Simulation summary

crystal  case  functional  remark  Bader net atomic charge of the reacting O at the saddle point [e]  Bader net atomic charge of the reacting Si at the saddle point [e]  Bader net atomic charge of the reacting Mo at the saddle point [e]  Bader net atomic charge of the reacting F at the saddle point [e]
amorphous SiO₂ surface bearing 4.1 OH groups per nm²  reaction O-[C4H12NSi]* + MoOF4 → O-MoOF3* + [C4H12NSi]F at a full inhibitor layer of bis(dimethylamino)dimethylsilane (bound by SiMe2(NMe2)2 + H* → SiC4H12N* + C2H7N; 2.1 per nm²), 1.45 nm² of surface per supercell  r²SCAN+rVV10  one patch of a glass that a learned potential made; the slab has a lower form  -1.54  3.06  2.98  -0.77